Calculated properties

With HSE06-D3(BJ)//r2SCAN+rVV10, we obtain for the reaction [C2H3O2]* + Ru(acac)2(CO)2 → [C2H3O2]Ru(acac)2(CO)* + CO (Ru(acac)2(CO)2 = bis(acetylacetonato)dicarbonylruthenium) at a full inhibitor layer of acetic acid (bound by AcOH + OH* → C2H3O2* + H2O; 3.4 per nm²) on a-SiO2 slab with 4.1 surface OH per nm² (1.45 nm² supercell) (remark: not checked against measurements; an unconfirmed saddle; crowded by its periodic images; one patch of a glass that a learned potential made; the slab has a lower form) a ΔE‡ (from the adsorbed state) of 2.30 eV. Calculations on the reaction H2O(g) → OH* + H* (dissociative adsorption) at the two atoms of one dimer (bare Si and bare Si) on unpassivated, adsorbate-free Si(001) surface, 2×1 (2.36 nm² surface cell) with r2SCAN+rVV10 (remark: this method missed its lab check on barriers) yield a transition-state energy relative to the adsorbed state of 0.36 eV, an apparent barrier referenced to separated reactants of -0.58 eV and an E_a,rev of 2.13 eV.